First-principles data

- BiIn₃Te₄ in I4/mmm, no. 139: r2SCAN (remark: doubtful) mean density of states in a window of roughly ±0.2 eV centred on E_F 0.503 states/eV per atom
- Pt₃ZrSr₂Sb₄ in P4̄m2, no. 115: AM05 mean density of states in a window of roughly ±0.2 eV centred on E_F 0.446 states/eV per atom
- Cd₃BaO₄ in Cmmm, no. 65: r2SCAN mean density of states in a window of roughly ±0.2 eV centred on E_F 0.075 states/eV per atom
- NiPtRhFe in Pmmm, no. 47: AM05 mean density of states in a window of roughly ±0.2 eV centred on E_F 0.854 states/eV per atom, mean carrier speed at the Fermi energy 3.274 10⁵ m/s, spin polarisation in the vicinity of the Fermi level 7.54 %, largest on-site spin moment 3.007 μB
- Al₄MgLa in F4̄3m, no. 216: r2SCAN mean density of states in a window of roughly ±0.2 eV centred on E_F 0.891 states/eV per atom
- Ni₃CoGe₂ in P4mm, no. 99: r2SCAN mean density of states in a window of roughly ±0.2 eV centred on E_F 0.625 states/eV per atom
- Sr2Cu2SiGe5 in Amm2, on the lattice of Sr2Pd2SiGe5: PBEsol mean density of states in a window of roughly ±0.2 eV centred on E_F 0.224 states/eV per atom
- CoSc₂SiGe in C2/m, no. 12: LDA mean density of states in a window of roughly ±0.2 eV centred on E_F 0.651 states/eV per atom
- CuCN₂ (copper carbodiimide) in R3̄m, no. 166, -4.5% uniaxial strain along [0001], other dimensions held: r2SCAN+D3(BJ) mean density of states in a window of roughly ±0.2 eV centred on E_F 0.452 states/eV per atom, mean carrier speed at the Fermi energy 4.157 10⁵ m/s
- Au₈Hf in I4/mmm, no. 139: TM mean density of states in a window of roughly ±0.2 eV centred on E_F 0.478 states/eV per atom
- ZnCr₃ in Cmmm, no. 65: PBEsol mean density of states in a window of roughly ±0.2 eV centred on E_F 0.670 states/eV per atom, mean carrier speed at the Fermi energy 3.574 10⁵ m/s, Hill-averaged shear modulus G_H 85.78 GPa, polycrystalline Young's modulus (Hill) 227.9 GPa, VRH Poisson's ratio 0.329, longitudinal wave speed c_L in a polycrystal 6.533 km/s
- InPd₂Hf in P4/mmm, no. 123, +1.6% biaxial strain in the (001) plane, other dimensions held: PBEsol mean density of states in a window of roughly ±0.2 eV centred on E_F 0.525 states/eV per atom, mean carrier speed at the Fermi energy 3.924 10⁵ m/s, strain energy per atom 8.694 meV/atom, ⟨σ_∥⟩ (tension positive) 4.615 GPa
- NiCo₃V₂ in C2, no. 5: TM mean density of states in a window of roughly ±0.2 eV centred on E_F 1.250 states/eV per atom, spin polarisation in the vicinity of the Fermi level -28.75 %, largest on-site spin moment 1.177 μB
- L12 SnNi₃ in Pm3̄m, no. 221: MS-B86bl (remark: doubtful: the average over energy may be far from the value at the Fermi level itself, and can even change the other way) mean density of states in a window of roughly ±0.2 eV centred on E_F 0.668 states/eV per atom
- NbZnF₆ in Fm3̄m, no. 225: TM (remark: doubtful: the average over energy may be far from the value at the Fermi level itself, and can even change the other way) mean density of states in a window of roughly ±0.2 eV centred on E_F 1.837 states/eV per atom
- AlGaMg₆ in P4/mmm, no. 123: LDA mean density of states in a window of roughly ±0.2 eV centred on E_F 0.382 states/eV per atom, Hill-averaged shear modulus G_H 26.22 GPa, polycrystalline Young's modulus (Hill) 67.09 GPa, second-order elastic constant C11 80.06 GPa, second-order elastic constant C12 37.20 GPa, second-order elastic constant C13 35.33 GPa
- Sn₂CrHf₆ in P6̄2m, no. 189, +2.4% biaxial strain in the (10-10) plane: PBEsol mean density of states in a window of roughly ±0.2 eV centred on E_F 0.815 states/eV per atom, strain energy per atom 8.156 meV/atom, ⟨σ_∥⟩ (tension positive) 3.187 GPa
- L12 Pd₃Ti in Pm3̄m, no. 221, -1.2% biaxial strain in the (111) plane: optB88-vdW (remark: doubtful: the average over energy may be far from the value at the Fermi level itself, and can even change the other way) mean density of states in a window of roughly ±0.2 eV centred on E_F 0.594 states/eV per atom, mean carrier speed at the Fermi energy 2.111 10⁵ m/s
- NiAu5In4 in C2/m: optB88-vdW mean density of states in a window of roughly ±0.2 eV centred on E_F 0.429 states/eV per atom
- Li₃SbS₄ (lithium thioantimonate) in I4/mmm, no. 139, at 4.5 GPa: LDA (remark: doubtful: the average over energy may be far from the value at the Fermi level itself, and can even change the other way) mean density of states in a window of roughly ±0.2 eV centred on E_F 0.505 states/eV per atom
- PtNi7 in P-6m2, +2.4% biaxial strain in the (0001) plane, other dimensions held: HSE06 (remark: doubtful: the cells may be in different spin or electronic states, so their differences needn't come from the stated change) mean density of states in a window of roughly ±0.2 eV centred on E_F 0.288 states/eV per atom, spin polarisation in the vicinity of the Fermi level -27.11 %, largest on-site spin moment 0.970 μB
- Sn₄Ti₅Hf in P4/m, no. 83, +1.5% biaxial strain in the (001) plane, other dimensions held: PBEsol mean density of states in a window of roughly ±0.2 eV centred on E_F 0.946 states/eV per atom, strain energy per atom 7.134 meV/atom, ⟨σ_∥⟩ (tension positive) 4.057 GPa
- PbGeSi in P3̄m1, no. 164, +2.4% biaxial strain in the (0001) plane, other dimensions held: mTASK mean density of states in a window of roughly ±0.2 eV centred on E_F 0.427 states/eV per atom
- CTe₂ (carbon ditelluride) in Cmce, no. 64, at 3 GPa: PBEsol+D3 mean density of states in a window of roughly ±0.2 eV centred on E_F 0.117 states/eV per atom
- Al₃Ir₂Ta in P4/mmm, no. 123: MS0 mean density of states in a window of roughly ±0.2 eV centred on E_F 0.196 states/eV per atom
- PtRu₂ in P3̄m1, no. 164, at 20 GPa: vdW-DF-C09 mean density of states in a window of roughly ±0.2 eV centred on E_F 1.188 states/eV per atom, spin polarisation in the vicinity of the Fermi level -5.43 %, largest on-site spin moment 1.139 μB
- BiBaSeS in R3m, no. 160: mBEEF mean density of states in a window of roughly ±0.2 eV centred on E_F 0.495 states/eV per atom, mean carrier speed at the Fermi energy 3.683 10⁵ m/s
- MoTaCr₂C₄ in Pmm2, no. 25: PBEsol mean density of states in a window of roughly ±0.2 eV centred on E_F 0.472 states/eV per atom
- Mn3Fe4Co in P2/m, at 20 GPa: PBEsol mean density of states in a window of roughly ±0.2 eV centred on E_F 1.522 states/eV per atom, spin polarisation in the vicinity of the Fermi level 19.90 %, largest on-site spin moment 1.967 μB
- Ta3Cr2Mo4 in P-3m1, +2.25% uniaxial strain along [1-100]: HSE06 mean density of states in a window of roughly ±0.2 eV centred on E_F 0.476 states/eV per atom, strain energy per atom 4.123 meV/atom, stress along the uniaxial loading direction (positive for tension) 2.768 GPa
- PtTi₂Zr in Ama2, no. 40, on the lattice of Ti2VPt: PBEsol mean density of states in a window of roughly ±0.2 eV centred on E_F 1.065 states/eV per atom
- InCu₂BaSe₃S in Cm, no. 8, -3% uniaxial strain along [010]: PBEsol mean density of states in a window of roughly ±0.2 eV centred on E_F 0.375 states/eV per atom, strain energy per atom 4.738 meV/atom, stress along the uniaxial loading direction (positive for tension) -2.045 GPa